disilicon dinitride oxide (Cmc2$_{1}$), $\mathrm{C_{N}}$-$\mathrm{P_{Si}}$, charge -1, spin 1/2, about C1 symmetry, nucleus: P with 1 C at 1.71 Å, 1 O at 1.74 Å and 2 N at 1.74 to 1.86 Å, part of the defect and with the most spin; HSE06 (remark: this charge is never the stable one; the isotropic part lacks core polarization); smallest-magnitude principal value of the ³¹P hyperfine tensor 3018 MHz; intermediate-magnitude principal value of the ³¹P hyperfine tensor 3060 MHz; strongest principal phosphorus-31 hyperfine coupling 3430 MHz
zinc-blende GaP (F-43m), Si on Ga's site next to a vacancy of Ga, charge -1, spin 1/2, about C1 symmetry, nucleus: P with 4 Ga at 2.36 to 2.38 Å, 3.84 Å from the atom with the most spin, the lower in isotropic coupling's size of 2 such; HSE06 (remark: the isotropic part lacks core polarization); smallest-magnitude principal value of the ³¹P hyperfine tensor 21.7 MHz; intermediate-magnitude principal value of the ³¹P hyperfine tensor 22.5 MHz; strongest principal phosphorus-31 hyperfine coupling 71.9 MHz